According to PBE0@PBE, alpha-Zn3P2 in P42/nmc, no. 137 (uniaxial strain ε = +2.4% along [001]) has a calculated minimum direct band gap of 1.817 eV. When unstrained Zn3P2 (tetragonal, P42/nmc) is measured, the band gap is 1.5 eV (direct).